Crystal; Space group; Case; Theory; Result
Li2CdSiS4(100) surface; No. 82; t_film = 8.4 Å; DFT-r2SCAN; electron affinity χ 2.77 eV
ordered Li3As0.5Sb0.5; No. 187; -; SevenNet-0 (machine-learned potential); "elastic stiffness c44 12.27 GPa; Voigt-Reuss-Hill Poisson ratio ν_VRH 0.284; polycrystalline longitudinal sound velocity 4.354 km/s; polycrystalline transverse sound velocity 2.392 km/s; Θ_D (elastic) 301.8 K"
Hf2TaSe6; R-3; sheet, 2 layers; HSE06+D3(BJ); calculated energy gap 0.00 eV
TaRh; P4/mmm; (101) surface, 18.2 Å film; DFT (LDA); work function φ 4.69 eV